Calculated properties

Zr3SiS8 in P-3m1, No. 164 | HSE06+D3(BJ) (remark: doubtful: it includes the strain energy of another functional's geometry) | mixing energy relative to SiS2 and ZrS2 in the P-3m1 structure 100.2 meV per atom
Zr2Pt2Ga in C2/c, No. 15 | PBEsol | lowest optical phonon frequency at Γ (imaginary shown as negative) 61.75 cm⁻¹
IrPtGe2 in P21/m, No. 11, neutral V_Ge defect (6-fold site), 32-atom cell, from the pure elements | r2SCAN | formation energy 2.7 eV
VNiGa in I4mm, No. 107, (110) surface, 11.3 Å film | HSE06 | theoretical bandgap energy 0.0 eV